DFT results

BaCaAg₂As₂ (space group P3̄m1, No. 164), under uniaxial strain of +1.5% in the [112̄0] direction / HSE06 / lattice parameter along the a axis 4.560 Å / unit-cell parameter c 8.302 Å / mass per unit volume 5.974 g/cm^3 / avg. NN distance r_NN 2.859 Å / shortest center-to-vertex distance in the As coordination polyhedron 2.639 Å / longest As bond length in the first coordination shell 2.657 Å
carbon dioxide (CO₂) (space group R3̄c, No. 167) / HSE06+D3 / lattice parameter along the a axis 10.08 Å / unit-cell parameter c 12.41 Å / mass per unit volume 1.605 g/cm^3 / avg. NN distance r_NN 1.162 Å / shortest center-to-vertex distance in the O coordination polyhedron 1.162 Å / longest O bond length in the first coordination shell 1.162 Å; vs measured: CO2 (solid, Pa-3): density = 1.627 g/cm³ (143 K)
ZrNbPd₁₂Sb₂ (space group I4/mmm, No. 139) / r²SCAN / lattice parameter along the a axis 8.028 Å / unit-cell parameter c 7.923 Å / mass per unit volume 11.09 g/cm^3 / avg. NN distance r_NN 2.784 Å
AuPTe (space group Cm, No. 8) / PBEsol / lattice parameter along the a axis 7.291 Å / b 3.893 Å / unit-cell parameter c 4.602 Å / mass per unit volume 9.039 g/cm^3 / avg. NN distance r_NN 2.485 Å / interaxial angle β in the conventional cell 90.17 deg
AgCdHgBSe₄ (space group I4̄, No. 82) / HSE06 / lattice parameter along the a axis 5.774 Å / unit-cell parameter c 11.51 Å / mass per unit volume 6.467 g/cm^3 / avg. NN distance r_NN 2.298 Å / shortest center-to-vertex distance in the Cd coordination polyhedron 2.654 Å / longest Cd bond length in the first coordination shell 2.654 Å
Ta₃VCo₂ (space group Fmm2, No. 42) / r²SCAN / lattice parameter along the a axis 4.903 Å / b 8.468 Å / unit-cell parameter c 8.457 Å / mass per unit volume 13.46 g/cm^3 / avg. NN distance r_NN 2.520 Å / shortest center-to-vertex distance in the Co coordination polyhedron 2.452 Å
Bi₂SbGaTe₆ (space group R3m, No. 160) / r2SCAN+D3(BJ) / lattice parameter along the a axis 4.267 Å / unit-cell parameter c 61.56 Å / mass per unit volume 7.058 g/cm^3 / avg. NN distance r_NN 2.998 Å
CrRu₂ (space group C2/m, No. 12), +2.4% biaxial strain parallel to (001) / r²SCAN / lattice parameter along the a axis 9.832 Å / b 2.733 Å / unit-cell parameter c 6.144 Å / mass per unit volume 10.60 g/cm^3 / avg. NN distance r_NN 2.555 Å / shortest center-to-vertex distance in the Ru coordination polyhedron 2.555 Å
In₄Al₃NAs₆ (space group R3m, No. 160), +3% biaxial strain parallel to (0001) / r²SCAN / lattice parameter along the a axis 4.199 Å / unit-cell parameter c 69.10 Å / mass per unit volume 4.740 g/cm^3 / avg. NN distance r_NN 2.457 Å / shortest center-to-vertex distance in the As coordination polyhedron 2.440 Å / longest As bond length in the first coordination shell 2.657 Å
CoCu (space group Amm2, No. 38) / PBEsol / lattice parameter along the a axis 4.044 Å / b 2.462 Å / unit-cell parameter c 13.10 Å / mass per unit volume 9.358 g/cm^3 / avg. NN distance r_NN 2.434 Å / minimum Cu–neighbor distance d_min 2.462 Å
Pb₄SSe₂Te (space group F222, No. 22) / r²SCAN / lattice parameter along the a axis 8.824 Å / b 8.825 Å / unit-cell parameter c 12.44 Å / mass per unit volume 7.860 g/cm^3 / avg. NN distance r_NN 3.038 Å / shortest center-to-vertex distance in the S coordination polyhedron 3.011 Å
LaIrCu (space group Imma, No. 74) / r²SCAN / lattice parameter along the a axis 5.019 Å / b 5.678 Å / unit-cell parameter c 7.723 Å / mass per unit volume 11.91 g/cm^3 / avg. NN distance r_NN 2.752 Å
Si3As4 (space group P-43m), -1.5% uniaxial strain along [111] / r²SCAN / lattice parameter along the a axis 5.310 Å / mass per unit volume 4.260 g/cm^3 / avg. NN distance r_NN 2.383 Å / shortest center-to-vertex distance in the As coordination polyhedron 2.380 Å / longest As bond length in the first coordination shell 2.401 Å / average strain perpendicular to the loading direction 0.259 %
W₃MoO₁₂ (space group I4mm, No. 107), -1% biaxial strain parallel to (110) / HSE06 / lattice parameter along the a axis 7.460 Å / unit-cell parameter c 7.908 Å / mass per unit volume 6.335 g/cm^3 / avg. NN distance r_NN 1.805 Å / shortest center-to-vertex distance in the O coordination polyhedron 1.701 Å / longest O bond length in the first coordination shell 1.892 Å
SiSn (space group Cm, No. 8) / r²SCAN / lattice parameter along the a axis 11.70 Å / b 4.231 Å / unit-cell parameter c 14.25 Å / mass per unit volume 4.148 g/cm^3 / avg. NN distance r_NN 2.503 Å / interaxial angle β in the conventional cell 91.20 deg
Ba2Ru3O8 (space group C2/m) / r²SCAN / lattice parameter along the a axis 11.85 Å / b 6.351 Å / unit-cell parameter c 5.453 Å / mass per unit volume 6.099 g/cm^3 / avg. NN distance r_NN 2.066 Å / interaxial angle β in the conventional cell 110.5 deg